Formula  Theory  Lowest exchange energy with the second layer [eV]  Barrier of O + H [eV]  Barrier of OH + H [eV]
Pt/Ru(0001) at 25 °C and 100 Pa  Ours   (PBE)  0.61  0.67  0.28